Simulation summary

α-cristobalite SiO2(101) surface with 4.9 single silanol groups per nm², band of the O-H stretch of weakly hydrogen-bonded OH bonded to Si (2 modes per cell) at the reacting site after the step O-H* + Si(nPr)Cl3 → O-SiCl3* + C3H8, 1.6 nm² cell by rev-vdW-DF2 (remark: not checked against measurements; the product may have lower forms) -> IR intensity per cell with the field normal to the surface 89 km/mol
otherwise H-covered Si(001)-2×1, band of the bend of SiH bonded to Ge and two Si (2 modes per cell) at the reacting site after the step Cl* + H* → HCl(g) (with one atom from each of two neighbouring top atoms that aren't dimerised (SiH-Cl and GeH-H); each site atom also has an outer H), 2.4 nm² cell by rev-vdW-DF2 (remark: not checked against measurements; the product may have lower forms) -> IR intensity per cell with the field normal to the surface 0.1 km/mol
β-Si3N4(0001) (NH2: 6.0 nm⁻², NH: 6.0 nm⁻²), band of the Si-N stretch of NH2 bonded to Si (mixed with the motion of the slab's own bonds; 2 modes per cell) at the reacting site before the step N-H* + SiMe2(NMe2)2 → N-SiMe(NMe2)2* + CH4, 1.5 nm² cell by DFT-PBEsol (remark: not checked against measurements) -> IR intensity per cell with the field normal to the surface 19 km/mol
2×1-reconstructed (100) face of germanium with each row consisting of identically oriented OH–Ge–Ge–H dimers, band of the twist of CH2 bonded to C and N (mixed with the wag of CH2 bonded to C and N; the higher in wavenumber of 2 such; one mode per cell) at the reacting site after the step O-H* + Hf(NEtMe)4 → O-Hf(NEtMe)3* + HNEtMe, 1.3 nm² cell by rev-vdW-DF2 (remark: not checked against measurements; the product may have lower forms) -> IR intensity per cell with the field normal to the surface 7.2 km/mol